First-principles data

| crystal | symmetry | case | theory | remark | ΔE_f [eV/atom] | experimental value |
|---|---|---|---|---|---|---|
| triclinic Cu2HgSe2SnTe2 | P1 | P1 chemical order, 50% hetero-pairs | PET-OMAD-S (machine-learned potential) | - | -0.14 | - |
| tetragonal Li2MgSe4Si | I-42m | - | PET-MAD-S 1.6 (machine-learned potential) | - | -1.13 | - |
| tetragonal Rh2Si2U | P4/nmm | - | DFT-LDA | - | -0.72 | - |
| Co2Si | Fm-3m | - | DFT (r2SCAN) | - | -0.06 | Co2Si (Pnma): formation enthalpy = -117.2 kJ/mol (298 K) |
| tetragonal Sb4Sc5Se | I4/m | - | WC | - | -1.15 | - |
| monoclinic Mo5Ni | C2/m | - | DFT (PBEsol) | - | 0.24 | - |
| tetragonal GeHf2In | P4/mmm | - | PET-OMat-S (machine-learned potential) | - | -0.29 | - |
| Bi2O2Te | I4/mmm | - | DFT-LDA | doubtful: it includes the strain energy of another functional's geometry | -1.09 | - |
| triclinic MoNbPt2Si6W | P1 | P1 chemical order, 100% hetero-pairs | PET-MAD-S 1.6 (machine-learned potential) | - | -0.31 | - |
| monoclinic Ag2AuIn4 | C2/m | - | DFT-LDA | - | -0.05 | - |
| tetragonal Fe4Ge2IrNi | P-4m2 | - | DFT (r2SCAN) | doubtful: it relaxed to a cell whose proportions differ from the given one's by over 8% | -0.12 | - |
| orthorhombic C2CuTb | Amm2 | - | SevenNet-0 (machine-learned potential) | - | -0.12 | - |